Simulation summary

Task: estimate the rev-vdW-DF2//r2SCAN+rVV10 result for bis(diethylamino)silane adsorbed on a full inhibitor layer of (dimethylamino)trimethylsilane (bound by SiMe3(NMe2) → SiC5H14N* + ½ H2; 2.0 per nm²) on clean (110) surface of molybdenum (in-plane cell area 1.54 nm²) (remark: not checked against measurements).
Answer: E_ads of the molecule (negative = bound) -0.52 eV

Q: What does rev-vdW-DF2//r2SCAN+rVV10 give for butanethiol adsorbed on amorphous HfO2 with 6.7 OH per nm² (1.19 nm² cell) (remark: not checked against measurements; one patch of a glass that a learned potential made)?
A: The E_ads of the molecule (negative = bound) is -0.95 eV.

Task: estimate the rev-vdW-DF2//r2SCAN+rVV10 result for dicarbonyl(cyclopentadienyl)cobalt adsorbed on a full inhibitor layer of bis(dimethylamino)dimethylsilane (bound by SiMe2(NMe2)2 → SiC6H17N2* + ½ H2; 1.9 per nm²) on bare Ru(0001) (1.57 nm² cell) (remark: not checked against measurements; it binds more strongly between the inhibitors).
Answer: E_ads of the molecule (negative = bound) -0.45 eV

Task: estimate the r2SCAN+rVV10 result for SiH3(NSi2H6) adsorbed on amorphous Si₃N₄, surface groups: 4.3 NH₂/nm² + 4.3 NH/nm² (in-plane cell area 1.16 nm²) (remark: not checked against measurements; one patch of a glass that a learned potential made; the slab has a lower form).
Answer: E_ads of the molecule (negative = bound) -0.69 eV

Q: What does rev-vdW-DF2//r2SCAN+rVV10 give for HfCl4 adsorbed on a full inhibitor layer of acetylacetone (enol) (bound by Hacac → C5H7O2* + ½ H2; 2.7 per nm²) on clean (110) surface of tungsten (in-plane cell area 1.48 nm²) (remark: not checked against measurements)?
A: The E_ads of the molecule (negative = bound) is -0.32 eV.

Q: What does rev-vdW-DF2//r2SCAN+rVV10 give for H2O adsorbed on a full inhibitor layer of butylphosphonic acid (bound by BuPO3H2 + OH* → PC4H10O3* + H2O; 0.7 per nm²) on methylated amorphous SiO2 (a model of SiOCH), with 2.8 Si-CH3 and 1.4 OH per nm² (1.45 nm² cell) (remark: r2SCAN+rVV10 missed its lab check on layers' densities and losses; one patch of a glass that a learned potential made; the slab may have a lower form)?
A: The E_ads of the molecule (negative = bound) is -0.54 eV.

Task: estimate the r2SCAN+rVV10 result for bis(cyclopentadienyl)dihydridomolybdenum adsorbed on a full inhibitor layer of acetylacetone (enol) (bound by Hacac → C5H7O2* + ½ H2; 3.4 per nm²) on bare TiN(100) slab (in-plane cell area 1.78 nm²) (remark: not checked against measurements).
Answer: E_ads of the molecule (negative = bound) -0.56 eV

Q: What does optB88-vdW//r2SCAN+rVV10 give for Mo(C6H6)2 adsorbed on a full inhibitor layer of (dimethylamino)trimethylsilane (bound by SiMe3(NMe2) + H* → SiC3H9* + C2H7N; 2.7 per nm²), less one molecule per cell, on amorphous Al2O3 with 7.2 OH per nm² (1.11 nm² cell) (remark: not checked against measurements; a structure isn't fully relaxed; one patch of a glass that a learned potential made; the slab has a lower form)?
A: The E_ads of the molecule (negative = bound) is -1.18 eV.

Q: What does rev-vdW-DF2//r2SCAN+rVV10 give for RuO4 adsorbed on a full inhibitor layer of butylamine (bound by BuNH2 → C4H10N* + ½ H2; 6.1 per nm²), less one molecule per cell, on bare Cu(111) (1.48 nm² cell) (remark: not checked against measurements)?
A: The E_ads of the molecule (negative = bound) is -2.62 eV.